According to GW (G0W0 from PBE), NbLiCl6 [R-3, #148] has a theoretical smallest direct gap of 4.012 eV.

According to PBEsol, AlIn4P2Sb3 [Imm2, #44] ((001) in-plane biaxial strain of +1%, no out-of-plane cell relaxation) has a strain energy of 2.112 meV/atom and a mean in-plane stress (negative in compression) of 1.136 GPa.